Calculated properties

When cubic ordered Zr0.5Ti0.5Mn (space group Fm-3m, cubic) is calculated with DFT (r2SCAN), the volume is 16.8 Å³/atom.
When hexagonal Mo3MnIr12 (space group P-6m2, hexagonal) is calculated with DFT (r2SCAN), the volume is 14.3 Å³/atom.
We ran DFT (r2SCAN) on orthorhombic Sc2MoO5 (space group Pnnm, orthorhombic) and found that its volume is 12.7 Å³/atom.
When trigonal Ti6Mn9Ga2Si (space group P-3m1, trigonal) is calculated with DFT (r2SCAN), the volume is 14.3 Å³/atom.
When monoclinic RuAl2Si (space group P2_1/c, monoclinic) is calculated with DFT (r2SCAN), the volume is 14.3 Å³/atom.
We ran DFT (r2SCAN) on monoclinic MgTa2N4 (space group P2/c, monoclinic) and found that its volume is 11.6 Å³/atom.
We ran DFT (r2SCAN) on rhombohedral LaV3SiBi (space group R-3m, rhombohedral) and found that its volume is 21.1 Å³/atom.
We ran DFT (PBEsol) on Ni3PdH (space group Pm-3m) and found that its volume is 9.6 Å³/atom.